Simulation summary

Compound, System, Method, Remark, Result
dissociation of adsorbed HCOOH into adsorbed COOH and H on Cl-precovered Ir(111) (7.8 Cl atoms per nm²), 1.03 nm² surface supercell, harmonic transition-state theory on RPBE//rev-vdW-DF2, "the layer rearranges into a higher form than its reference, and a lower one may exist; the search may have missed a lower arrangement of the layer", "log10 of the forward rate constant in s⁻¹ (200 °C) -3.9; log10 of the forward rate constant in s⁻¹ (300 °C) -1.5; log10 of the forward rate constant in s⁻¹ (400 °C) 0.3; log10 of the backward rate constant in s⁻¹ (300 °C, per site at unit coverages) 5.5; log10 of the reaction probability per collision from the gas (300 °C, if the layer doesn't block it) -17.8"
the reaction Ta(CH3)3Cl2* → Ta(CH3)3Cl* + Cl* on Si-terminated TaSi2(10-12) precovered with 6.5 I per nm², 1.53 nm² cell, harmonic transition-state theory on r2SCAN+rVV10//rev-vdW-DF2, "the same calculation in rev-vdW-DF2 missed its lab check on clean surfaces' barriers; the surface itself rearranges; an adsorbed state may be short-lived; the saddle has no imaginary mode on a rigid slab; the layer rearranges into a higher form than its reference, and a lower one may exist; the search may have missed a lower arrangement of the layer; the saddle is mainly another motion than the bond's breaking; may be too fast, as any rise to the separated fragments isn't counted", log10 of the forward rate constant in s⁻¹ (200 °C) -8.3; log10 of the forward rate constant in s⁻¹ (300 °C) -5.1; log10 of the forward rate constant in s⁻¹ (400 °C) -2.9
reaction CH3OH* → CH3* + OH* on Rh(111) precovered with 1.3 acac per nm², "1.57 nm² cell, acac: acetylacetonate", harmonic transition-state theory on RPBE//rev-vdW-DF2, -, "log10 of the forward rate constant in s⁻¹ (200 °C) -8.2; log10 of the forward rate constant in s⁻¹ (300 °C) -4.4; log10 of the forward rate constant in s⁻¹ (400 °C) -1.8; log10 of the backward rate constant in s⁻¹ (300 °C, per site at unit coverages) -3.2; log10 of the reaction probability per collision from the gas (300 °C, if the layer doesn't block it) -21.1"
the reaction MoF5* → MoF4* + F* on Si-terminated tetragonal MoSi2(112) precovered with 3.2 N(CH3)2 per nm², 1.24 nm² cell, harmonic transition-state theory on rev-vdW-DF2, "this method missed its lab check on clean surfaces' barriers; an adsorbed state may be short-lived; it may split as it lands; no saddle, as the path falls straight to the products; may be too fast, as any rise to the separated fragments isn't counted; further bonds break past the saddle", log10 of the forward rate constant in s⁻¹ (200 °C) 10.7; log10 of the forward rate constant in s⁻¹ (300 °C) 11.0; log10 of the forward rate constant in s⁻¹ (400 °C) 11.2